First-principles data

| formula | space group | case | method | E$_{vac}$ − E$_{F}$ [eV] |
|---|---|---|---|---|
| Pr3Cu4Sn4 | Immm | (011) surface | r²SCAN | 3.70 |
| intermetallic Nb$_{2}$Mo | I4/mmm | (105) surface | r²SCAN | 4.14 |